Calculated properties

α-elemental iron | r²SCAN | elongation of the crystal's equilibrium form: 1 | flatness of the equilibrium crystal shape: 1 | Wulff-shape surface energy Σγ_hkl A<sub>hkl</sub>/ΣA_hkl: 2.53 J m-2 | formation energy of a 5 nm nanoparticle: 0.227 eV atom⁻¹ | Wulff shape sphericity Ψ: 0.98; vs expt.: mean surface energy 1.95 J/m²
ThPaSe4 (P2/m) | r²SCAN+D4 | elastic shear modulus: 13 GPa | E: 32 GPa